{"compound": "the reactant complex of the gas-phase protolysis Ta(CH3)2Cl3 + HCl → Ta(CH3)Cl4 + CH4", "system": "singlet", "method": "ωB97X-D3(BJ)", "H-C bond distance (bond that forms during the reaction) [angstrom]": 3.42, "Mayer bond order of the H–C bond formed in the reaction": 0.00}
{"compound": "transition state for the gas-phase protolysis reaction Al(C₂H₅)₃ + HBr → Al(C₂H₅)₂Br + C₂H₆", "system": "on the singlet potential energy surface", "method": "ωB97X-D3(BJ)", "H···C separation in the nascent bond [angstrom]": 1.78, "H–C Mayer bond order (forming bond)": 0.13}
{"compound": "transition state for the gas-phase protolysis reaction SiH(CH₃)₂(OH) + H₂O → SiH(CH₃)(OH)₂ + CH₄", "system": "on the singlet potential energy surface", "method": "ωB97X-D3(BJ)", "H···C separation in the nascent bond [angstrom]": 1.38, "H–C Mayer bond order (forming bond)": 0.42}
{"compound": "product complex of the gas-phase protolysis Ru(CH2CHCH2)2(cod) + HI → Ru(CH2CHCH2)(cod)I + CH3CHCH2", "system": "singlet; cod: 1,5-cyclooctadiene", "method": "ωB97X-D3(BJ)", "H-C bond distance (bond that forms during the reaction) [angstrom]": 1.10, "Mayer bond order of the H–C bond formed in the reaction": 0.95}
{"compound": "transition state for the gas-phase protolysis reaction BI₂CH₃ + HI → BI₃ + CH₄", "system": "on the singlet potential energy surface", "method": "ωB97X-D3(BJ)", "H···C separation in the nascent bond [angstrom]": 1.46, "H–C Mayer bond order (forming bond)": 0.27}
{"compound": "the reactant complex of the gas-phase protolysis Al(CH3CH(CH3)O)(CH3)(OH) + H2O → Al(CH3CH(CH3)O)(OH)2 + CH4", "system": "singlet", "method": "ωB97X-D3(BJ)", "H-C bond distance (bond that forms during the reaction) [angstrom]": 3.04, "Mayer bond order of the H–C bond formed in the reaction": 0.00}
{"compound": "product complex of the gas-phase protolysis Rh(EtCp)(CO)2 + CH3OH → Rh(CH3O)(CO)2 + EtCpH", "system": "singlet; EtCpH: 1-ethylcyclopentadiene", "method": "ωB97X-D3(BJ)", "H-C bond distance (bond that forms during the reaction) [angstrom]": 1.10, "Mayer bond order of the H–C bond formed in the reaction": 0.91}
{"compound": "transition state for the gas-phase protolysis reaction SiHCl(CH₃)₂ + H₂ → SiH₂ClCH₃ + CH₄", "system": "on the singlet potential energy surface", "method": "ωB97X-D3(BJ)", "H···C separation in the nascent bond [angstrom]": 1.31, "H–C Mayer bond order (forming bond)": 0.41}
{"compound": "transition state for the gas-phase protolysis reaction SiCl(CH₃)(OCH₃)₂ + CH₃OH → SiCl(OCH₃)₃ + CH₄", "system": "on the singlet potential energy surface", "method": "ωB97X-D3(BJ)", "H···C separation in the nascent bond [angstrom]": 1.45, "H–C Mayer bond order (forming bond)": 0.36}
{"compound": "the transition state of the gas-phase protolysis NiCp2 + PH3 → Ni(PH2)Cp + CpH", "system": "triplet path", "method": "ωB97X-D3(BJ)", "H···C separation in the nascent bond [angstrom]": 1.35, "H–C Mayer bond order (forming bond)": 0.48}
{"compound": "product complex of the gas-phase protolysis Pt(CH3)3Cp + HCOOH → Pt(HCOO)(CH3)3 + CpH", "system": "singlet spin state", "method": "ωB97X-D3(BJ)", "H-C bond distance (bond that forms during the reaction) [angstrom]": 1.10, "Mayer bond order of the H–C bond formed in the reaction": 0.92}
{"compound": "pre-reactive complex for the protonolysis reaction Ta(CH₃)₃Cl₂ + CH₃CH₂OH → Ta(CH₃CH₂O)(CH₃)₂Cl₂ + CH₄ in the gas phase", "system": "singlet spin state", "method": "ωB97X-D3(BJ)", "H-C bond distance (bond that forms during the reaction) [angstrom]": 2.30, "Mayer bond order of the H–C bond formed in the reaction": 0.00}
{"compound": "product complex of the gas-phase protolysis TaH3Cp2 + N2H4 → TaH3(NH2NH)Cp + CpH", "system": "singlet spin state", "method": "ωB97X-D3(BJ)", "H-C bond distance (bond that forms during the reaction) [angstrom]": 1.10, "Mayer bond order of the H–C bond formed in the reaction": 0.90}
{"compound": "transition state for the protolysis reaction Sn(CH₃)₄ + CH₃C(O)OH → Sn(CH₃C(O)O)(CH₃)₃ + CH₄ in the gas phase", "system": "on the singlet potential energy surface", "method": "ωB97X-D3(BJ)", "H···C separation in the nascent bond [angstrom]": 1.34, "H–C Mayer bond order (forming bond)": 0.50}